Simulation summary

Formula & Symmetry & Case & Functional & Remark & Result \\
\hline
(101)-oriented tetragonal CeNiSb$_2$ surface & P4/nmm, #129 & 11.8 Å thick film & SevenNet-0 (machine-learned potential) & - & E$_{surf}$ 0.55 J/m2 \\
tetragonal La$_2$Pd$_2$O$_5$ & P4$_2$/m, #84 & substitutional Ag on the Pd site, substituted fraction x = 1/8 & r2SCAN meta-GGA & - & substitution energy 1.22 eV \\
hexagonal PdGaO$_2$ & P6$_3$/mmc, #194 & neutral Ga vacancy, 32-atom simulation cell & r2SCAN meta-GGA & - & DOS within ~0.4 eV of E$_F$ 0.446 states/eV per atom \\
(010)-oriented monoclinic CaO$_2$ surface & C2/c, #15 & 8.9 Å thick film & HISS & doubtful: it includes the strain energy of another functional's geometry & E$_{surf}$ 1.47 J/m2 \\
tetragonal MgAgBi & P4/nmm, #129 & - & PET-OMat-S (machine-learned potential) & - & min. optical phonon freq. at Γ (imag. as negative) 25.42 1/cm \\
monoclinic BaSiS$_3$ & C2/m, #12 & - & HSE06 hybrid DFT & - & lattice parameter along the a axis 11.10 angstrom; b 8.971 angstrom; cell length c 5.148 angstrom; ρ$_{calc}$ 3.395 g/cm³; average nearest-neighbor distance 2.323 angstrom; β angle of the conventional unit cell 93.32 ° \\
monoclinic AgH$_3$NBr & P2$_1$/m, #11 & substitutional C on the N site, substituted fraction x = 1/12 & optB88-vdW & doubtful: it includes the strain energy of another functional's geometry & substitution energy 2.64 eV \\
tetragonal Hf$_5$MoFe$_4$ & P4/mmm, #123 & - & r2SCAN meta-GGA & - & mean atomic volume 15.9 Å3/atom \\
(101)-oriented tetragonal HfPd$_4$Zn$_5$ surface & P4/mmm, #123 & 12.1 Å thick film & HSE12 & - & work function Φ 4.18 eV \\
GaAl5P3Sb3 & Pmm2 & Ge substituting for P (site 2 of 2), 1 in 6 & r²SCAN+rVV10 & doubtful: it includes the strain energy of another functional's geometry & substitution energy 1.83 eV \\
TaNbCrRu & - & thin film exposing the (110) face, approximately 11 Å thick, with Mn on the outermost Cr sites & HSE06 hybrid DFT & doubtful & DOS within ~0.2 eV of E$_F$ 0.487 states/eV per atom \\
Ta14SiGe & Cmmm & - & BEEF-vdW & - & DOS within ~0.4 eV of E$_F$ 0.959 states/eV per atom \\
monoclinic Sr$_2$Bi$_2$O$_5$ & P2$_1$/m, #11 & substitutional Mg on the Bi site (site 1 of 2), substituted fraction x = 1/8 & DFT (PBEsol) & - & total spin moment m$_s$ of the cell 0.997 μB; maximum site-projected spin moment 0.189 μB \\
tetragonal CsAuH$_3$ & I4/mmm, #139 & - & DFT (PBEsol) & - & effective mass of electrons 0.34 m₀ \\
(11$\bar{2}$0)-oriented rhombohedral ZnInPS surface & R3m, #160 & 16.0 Å thick film & vdW-DF2 & - & ionisation energy 5.70 eV \\
trigonal Mg$_3$Y$_3$Pt$_2$Al & P31m, #157 & substitutional La on the Y site, substituted fraction x = 1/9 & WC & - & DOS within ~0.4 eV of E$_F$ 0.683 states/eV per atom \\
orthorhombic Ni$_8$Ge$_3$Si & Imm2, #44 & - & optB86b-vdW & - & DOS within ~0.4 eV of E$_F$ 0.549 states/eV per atom \\
(110)-oriented tetragonal Ti$_2$RuNiSb$_2$ surface & I$\bar{4}$2d, #122 & 10.6 Å thick film & HSE06 hybrid DFT & - & theoretical lowest direct band-gap energy E$_{dir}$ 0.643 eV \\
(11$\bar{2}$0)-oriented rhombohedral FrRuF$_6$ surface & R$\bar{3}$m, #166 & 12.2 Å thick film & HLE17 & - & net magnetic moment μ 0.38 μB/atom \\
Pt8Pd & - & (110) film, about 12 Å thick ({100} on the underlying cubic axes), with Ni for the outermost Pt & HSE12s & - & theoretical E$_g$ 0.00 eV \\
rhombohedral Sc$_2$AsS & R$\bar{3}$m, #166 & - & SevenNet-0 (machine-learned potential) & - & bulk modulus K 77 GPa \\
Ni4GeSi & P4mm & neutral Ni vacancy (5-fold site), 24-atom cell & optB88-vdW & - & DOS within ~0.4 eV of E$_F$ 0.319 states/eV per atom \\
tetragonal RhHg$_2$ & P4/mmm, #123 & substitutional Cd on the Hg site, substituted fraction x = 1/16 & DFT (PBEsol) & - & substitution energy -0.15 eV \\
monoclinic Ti$_2$Mn$_3$Te$_4$ & Cm, #8 & - & DFT (PBEsol) & doubtful & average distance between Ti and its 7 nearest neighbours 2.756 angstrom; average distance between Mn and its 7 nearest neighbours 2.722 angstrom \\